rev-vdW-DF2 run on the reaction CH3CH2I* → CH3CHI* + H* on Rh(111) precovered with 1.9 (EtCp) per nm², 1.57 nm² cell (remark: not checked against measurements) finished: energy of reaction with all species adsorbed separately = 0.35 eV